1. AlTaO4(010) [Pbcn] with a NiS(10-11) [R3m] overlayer: r2SCAN+rVV10 minimum distance across the interface d_min 1.93 Å, interface dipole Δ 0.335 eV
2. C(110) [Fd-3m] with a LaPb3(110) [Pm-3m] overlayer, lattice match 2: r2SCAN+rVV10 minimum distance across the interface d_min 2.44 Å
3. LaAlO3(10-14) [R-3c] with a TiAl(101) [P4/mmm] overlayer: r2SCAN+rVV10 minimum distance across the interface d_min 1.83 Å, interface dipole Δ 1.14 eV
4. CaTe(100) [Fm-3m] with a Sb(0001) [R-3m] overlayer: r2SCAN+rVV10 minimum distance across the interface d_min 3.43 Å, interface dipole Δ 0.389 eV
5. ZrSe3(001) [P21/m] with a Cu(111) [Fm-3m] overlayer: r2SCAN+rVV10 minimum distance across the interface d_min 2.49 Å, interface dipole Δ 0.0409 eV
6. Pm-3n Nb3Ge(100) on Cmcm HfSi2(010): r2SCAN+rVV10 minimum distance across the interface d_min 2.59 Å
7. CuAlO2(01-12) [R-3m] with a HfIr3(110) [Pm-3m] overlayer: r2SCAN+rVV10 minimum distance across the interface d_min 2.16 Å, interface dipole Δ 0.811 eV
8. Im-3m Li(110) on F-43m ScPdSb(110): r2SCAN+rVV10 minimum distance across the interface d_min 2.53 Å, interface dipole Δ -0.779 eV
9. MgMoO4(110) [C2/m] with an Au(110) [Fm-3m] overlayer: r2SCAN+rVV10 minimum distance across the interface d_min 2.45 Å, interface dipole Δ 0.675 eV
10. CdS(0001)A [P63mc] with a SiO2(100) [P43212] overlayer: r2SCAN+rVV10 minimum distance across the interface d_min 2.08 Å
11. P63/mmc Co(0001) on P63mc ZnO(0001)A: r2SCAN+rVV10 minimum distance across the interface d_min 1.91 Å, interface dipole Δ -0.341 eV
12. LaOF(100) [P4/nmm] with a PdAs2(100) [Pa-3] overlayer: r2SCAN+rVV10 minimum distance across the interface d_min 1.79 Å, interface dipole Δ 2.16 eV
13. TiPtSn(110) [F-43m] with a Na(110) [Im-3m] overlayer: r2SCAN+rVV10 minimum distance across the interface d_min 3.02 Å, interface dipole Δ -1.76 eV
14. P63/mmc Ti(10-10) on Fm-3m LiI(100): r2SCAN+rVV10 minimum distance across the interface d_min 2.88 Å, interface dipole Δ 1.32 eV
15. Ag2GeS3(100) [Cmc21] with a Pb(110) [Fm-3m] overlayer: r2SCAN+rVV10 minimum distance across the interface d_min 2.92 Å, interface dipole Δ -0.907 eV
16. KH(100) [Fm-3m] with a Co2MnSi(110) [Fm-3m] overlayer, lattice match 2: r2SCAN+rVV10 minimum distance across the interface d_min 1.75 Å, interface dipole Δ 2.37 eV